Simulation summary

Formula  Case  Method  Minimum adsorbate–surface Al–Ni distance [angstrom]  Minimum Al-Al bond length between adsorbate and surface [angstrom]  Minimum adsorbate–surface C–Al distance [angstrom]  r_max(Al–C), adsorbate-internal bonds [angstrom]
Al(CH3)3(ads) on (Al,Ni)-terminated NiAl(110) with PF3(ads) already present at 2.1 nm⁻²  A = 0.94 nm²  rev-vdW-DF2  2.52  2.76  2.16  2.25